First-principles data

- amorphous InGaZnO4 generated with a cooling rate of 3 K/ps, Zn atom (bonded to 6 O; to 5 O without the defect; 2.77 Å from the defect) at interstitial H (charge -1; as a hydroxyl; nearest metals Zn at 2.5 Å, Zn at 2.6 Å, Ga at 2.7 Å, Zn at 2.8 Å and Ga at 3.2 Å): r2SCAN (remark: such values missed their lab check; a learned potential made the glass; metals trap two of the electrons, and in HSE06 such forms are almost never as stable as charge +1; includes a lasting rearrangement of the glass) electric quadrupole interaction constant C_Q(⁶⁷Zn) 10.0 MHz, quadrupole asymmetry parameter η 0.77